ωB97M-V//ωB97X-D3(BJ) (ωB97X-V for some structures) gives the ligand redistribution MoCl₅(g) + SiH₂Cl₂(g) → MoHCl₄(g) + SiHCl₃(g) a Eckart tunneling factor at the highest transition state (100 °C) of 1, a Eckart tunneling factor at the highest transition state (200 °C) of 1, a Eckart tunneling factor at the highest transition state (300 °C) of 1 and a Eckart tunneling factor at the highest transition state (400 °C) of 1.

PBEsol gives the band of the Hf-N stretch of N bonded to two C and Hf (mixed with the rock of CH3 bonded to N; 2 modes per cell) at the reacting site after the step Si-H* + HfCp(NMe2)3 → Si-Hf(C5H5)(NMe2)2* + HNMe2 on hydrogen-terminated silicon (100)-(2×1) with one hydrogen atom at each end of every dimer (1.2 nm² cell) (remark: the product may have lower forms) a mean length of the stretching bonds of 2.017 Å.